First-principles data

FePt6Ga [P4/mmm] by r2SCAN → ⟨V_Bader⟩(Fe) 9.4 Å3, ⟨V_Bader⟩(Pt) 16.4 Å3, ⟨V_Bader⟩(Ga) 10.3 Å3
Pd8Se2S [C2/m] by r2SCAN → worst-axis resistivity scaling figure of merit ρ_0 × λ 39.1 ×10⁻¹⁶ Ω m²
Ag2Al3 [R-3m] by r2SCAN → EFG V_zz (Ag) -3.11 ×10²¹ V/m², quadrupole asymmetry parameter for silver 0.00
Nb3Se4 [P63/m] by r2SCAN → elastic stiffness constant C11 111 GPa, elastic stiffness constant C12 38.5 GPa, elastic stiffness constant C13 63.9 GPa, elastic stiffness constant C33 170 GPa, elastic stiffness constant C44 62.1 GPa
AgSb [C2/m] by r2SCAN → bare plasma frequency ω_pl 6.69 eV, root-mean-square Fermi velocity 12.4 ×10⁵ m/s, ρ_0λ product 14.2 ×10⁻¹⁶ Ω m², smallest intraband plasma frequency 4.77 eV, maximum Drude plasma frequency 9.08 eV, ρλ along the most favorable axis 8.39 ×10⁻¹⁶ Ω m²
Dy6FeSb2 [P-62m] by r2SCAN+rVV10 → worst-axis resistivity scaling figure of merit ρ_0 × λ 35.7 ×10⁻¹⁶ Ω m², spin polarisation of the current -9 %
Sc5Pd2Au [I4/mcm] by r2SCAN → bare plasma frequency ω_pl 1.90 eV, root-mean-square Fermi velocity 1.89 ×10⁵ m/s, ρ_0λ product 28.3 ×10⁻¹⁶ Ω m², smallest intraband plasma frequency 1.74 eV, maximum Drude plasma frequency 2.19 eV, ρλ along the most favorable axis 24.1 ×10⁻¹⁶ Ω m²
GdTeCl [P4/nmm] by r2SCAN+rVV10 → magnetic moment 0.0 μB per atom